* Hf3VN4 (space group C2/m, no. 12): r²SCAN DOS near E_F (about ±0.4 eV) 0.437 states/eV per atom
* ordered Sn0.25Si0.75 (space group R3m, no. 160), P_Si (next to 4 Si), 1-in-21 replacement: GGA-PBEsol computed E_LUMO − E_HOMO 0.000 eV
* CoCu(11-20) slab (space group P-6m2, no. 187), film 3.7 angstroms in thickness: GGA-PBE net spin moment 0.9 μB per atom
* ordered In0.5Ga0.5S0.5Te0.25Se0.25 (space group P31m, no. 157), Te_In^{0} (next to 1 In, 2 Se and 1 Te), supercell size: 24 atoms, reference: pure elements: PBEsol+D3 (remark: doubtful: it includes the strain energy of another functional's geometry) energy of formation 2.0 eV
* Ga2MoO6 (space group P42/mnm, no. 136): GGA-PBE a-axis lattice constant 4.643 angstrom, lattice parameter c 8.942 angstrom
* WMoO6 (space group Amm2), sheet, 2 layers: GGA-PBE (remark: doubtful) vacuum work function 8.7 eV
* ordered Ge2.5Si0.5N4 (space group I-4, no. 82), V_Ge^{0} (site 2 of 2), supercell size: 28 atoms, reference: pure elements: RPBE (remark: doubtful: it includes the strain energy of another functional's geometry) energy of formation 7.2 eV
* CdI2-type HfS2, freestanding sheet, 2-layer stack: HSE06@PBE VBM depth below vacuum 6.9 eV
* TiWTe8(100) slab (space group P422, no. 89), film 12.9 angstroms in thickness: GGA-PBEsol vacuum work function 4.8 eV
* InAlNSb(11-20) slab (space group P3m1, no. 156), film 7.8 angstroms in thickness: r²SCAN (remark: doubtful: the gap is so narrow that the bands may be crossed or inverted) computed energy gap 0.1 eV
* SC16 GaAs(001) slab (space group Pa-3, no. 205), film 10.6 angstroms in thickness: r²SCAN average nearest-neighbour interatomic distance 2.399 angstrom, slab thickness between the outermost nuclei 8.967 angstrom, minimum distance between any two atoms 2.371 angstrom
* GeBiTe2(11-20) slab (space group R-3m, no. 166), film 8.3 angstroms in thickness: PET-OMAD-S (machine-learned potential) surface energy γ 0.4 J m⁻²
* corundum-type In2O3(0001) slab, film 9.7 angstroms in thickness: GGA-PBEsol VBM depth below vacuum 6.6 eV [experiment: In2O3 (Ia-3): ionisation energy = 8.15 eV]
* Ba2SrZrTi2O9 (space group P-3m1): GGA-PBEsol effective mass of electrons 0.59 m_e
* gamma-TiAl (space group P4/mmm), (101) surface, 13.9 Å film: GGA-PBEsol vacuum work function 4.3 eV
* TaSiC2 (space group P63mc, no. 186), Bi_Si, 1-in-8 replacement: GGA-PBEsol ΔE_sub 3.6 eV
* LaCo2B2(100) slab (space group I4/mmm, no. 139), film 7.1 angstroms in thickness: vdW-DF2 vacuum work function 3.7 eV
* HfWVC3 (space group P3m1), (11-20) surface, 6.3 Å film: GGA-PBEsol vacuum work function 4.1 eV
* Hf2ZrSn3Se12, freestanding sheet: GGA-PBE formation energy from the elements -0.8 eV atom⁻¹
* Sn(110) slab (space group Fm-3m, no. 225), film 3.4 angstroms in thickness: LDA (remark: doubtful) DOS near E_F (about ±0.2 eV) 0.630 states/eV per atom
* alpha-quartz GeO2(0001) slab (space group P3221, no. 154), film 9.4 angstroms in thickness: HSE06@PBE computed energy gap 4.9 eV [experiment: bulk GeO2 (hexagonal, quartz type, P3121): band gap = 6.6 eV]
* KLaTi2O6 (space group P4/mmm, no. 123), Ba_K, 1-in-4 replacement: LDA a-axis lattice constant 3.874 angstrom, lattice parameter c 7.746 angstrom, average distance from the dopant site to its 12 nearest neighbors 2.801 angstrom, relative change in mean atomic volume 1.155 %
* Zn6SeS2Te3 (space group P31m, no. 157): GGA-PBE K_0 51 GPa
* Ta3Hf2C5 (space group I4/mmm, no. 139): PBEsol+SOC DOS near E_F (about ±0.4 eV) 0.285 states/eV per atom
* ordered BaZr0.5Hf0.25Ti0.25O3 (space group I4mm, no. 107): r²SCAN formation energy from the elements -3.6 eV atom⁻¹
* LaLuAl2O6 (space group R3, no. 146): rSCAN (remark: doubtful: it includes the strain energy of another functional's geometry) formation energy from the elements -3.6 eV atom⁻¹
* B2 MgSc (space group Pm-3m), Pb substituting for Mg, 1 in 16: LDA (remark: doubtful: it includes the strain energy of another functional's geometry) ΔE_sub -1.4 eV
* TaTi3Si3Ge (space group Pmm2), neutral Si-on-Ti antisite (site 3 of 3), 32-atom cell: GGA-PBE DOS near E_F (about ±0.4 eV) 0.571 states/eV per atom
* Bi4Sb2Te7S2, sheet: PET-OMAD-S (machine-learned potential) ΔE_mix vs. isostructural 2D Bi4Sb2Te9 and 2D Bi4Sb2S9 17.73 meV/atom
* ordered HfSn0.5Si0.5O4 (space group I-4m2, no. 119), V_Hf^{0} (4-fold site), supercell size: 24 atoms, reference: pure elements: PET-OMat-S (machine-learned potential) energy of formation 16.9 eV
* LiCu2F5(001) slab (space group Cmcm, no. 63), film 9.7 angstroms in thickness: GGA-PBEsol vacuum work function 7.4 eV
* ZrSiN2F2, film, in (010) orientation,, slab thickness of about 7 Å, surface indexed in the ordered cell: PW91 EA 3.2 eV